Calculated properties

r2SCAN+rVV10 predicts that HgZnAs4 (Pc) has a rigidity modulus of 28 GPa and a tensile modulus of 73 GPa.